Computed values

Calculations on ZnCs4SbCl3 (#31) with a calculation of effective masses (r2SCAN on HSE06's structure, without spin-orbit coupling) yield a hole mass in the lightest direction of 0.12 mₑ, a holes' distance to the next band at their edge of 0.59 eV, an electrons' least distance to the next band, among the states near their edge of 0.22 eV, a holes' least distance to the next band, among the states near their edge of 0.51 eV, a distance from the electrons' edge to the other spin's of 0.00 eV and a distance from the holes' edge to the other spin's of 0.00 eV.
Calculations on chalcopyrite CdSnP2 (I-42d) with a calculation of effective masses (r2SCAN on HSE06+D3's structure, without spin-orbit coupling) yield a hole mass in the lightest direction of 0.31 mₑ, a hole mass in the heaviest direction of 0.45 mₑ, a holes' distance to the next band at their edge of 0.12 eV, an electrons' least distance to the next band, among the states near their edge of 0.63 eV, a holes' least distance to the next band, among the states near their edge of 0.06 eV and a mean mass of the heavier carrier in r2SCAN of 0.39 mₑ.